DFT results

[PBEsol] LaBaNaBr6 (space group P3): static permittivity = 10.1
[PBEsol] AlAuLaSi2 (space group I4mm): resistivity times mean free path, ρλ (along c) = 35.80 10⁻¹⁶ Ω m²
[PET-MAD-S 1.6 (machine-learned potential)] RhTi2 (space group I4/mmm), -3% uniaxial strain along [001]: volume = 15.0 Å³/atom
[PET-OMAD-S (machine-learned potential)] RhAgCdH6 (space group F-43m): bulk modulus = 79 GPa
[HSE12] Ga5Zr3 (space group Pmmm): calculated band gap = 0.00 eV
[PBEsol] In4PAsN2 (space group P-42m): shear modulus (Hill average) = 31.03 GPa, Young's modulus (Hill average) = 83.17 GPa, elastic constant C11 = 119.2 GPa, elastic constant C12 = 71.56 GPa, elastic constant C13 = 72.77 GPa, elastic constant C33 = 109.0 GPa
[r2SCAN] AuAgBa2O4 (space group C2/m) (remark: doubtful): mean electronic relative permittivity = 6.775, long-wavelength refractive index (mean over directions) = 2.603
[PET-OMat-S (machine-learned potential)] La2ZrNbGe2 (space group Immm): lowest optical phonon at the zone centre (negative if imaginary) = 66.14 cm⁻¹
[r2SCAN] ordered PtSi0.25Ge0.75 (space group Pmm2), on the lattice of Sn4SiGe3: density of states within about 0.2 eV of the Fermi level = 0.901 states/eV per atom
[r2SCAN+rVV10] CrCo2Se4 (space group P-42m) (remark: doubtful): lowest optical phonon at the zone centre (negative if imaginary) = -282.4 cm⁻¹
[LDA] Rh3NaB (space group P6/mmm) (remark: doubtful): density of states within about 0.2 eV of the Fermi level = 1.015 states/eV per atom
[SevenNet-0 (machine-learned potential)] AlGa4N4As (space group I-4m2), at 5 GPa (remark: doubtful: it relaxed to a cell whose proportions differ from the given one's by over 8%): lowest optical phonon at the zone centre (negative if imaginary) = 60.47 cm⁻¹
[r2SCAN+D3(BJ)] BaCdF4 (space group Cmcm) (remark: doubtful: it includes the strain energy of another functional's geometry): energy of formation = -3.27 eV/atom
[HSE03] SnZnSSe (space group R-3m): volume = 21.7 Å³/atom
[rSCAN] K2S2O5 (space group P21/m), -2.25% biaxial strain in the (001) plane, other dimensions held: calculated smallest direct gap = 4.017 eV
[PBEsol] wurtzite BeO (space group P63mc), +2.25% shear strain between [1-100] and [11-20]: lowest optical phonon at the zone centre (negative if imaginary) = 320.2 cm⁻¹, mean electronic relative permittivity = 3.125, long-wavelength refractive index (mean over directions) = 1.768; vs experiment: unstrained BeO (P63mc): electronic permittivity = 2.9 (from n squared); unstrained BeO (hexagonal, P63mc): refractive index = 1.72 (at 589 nm)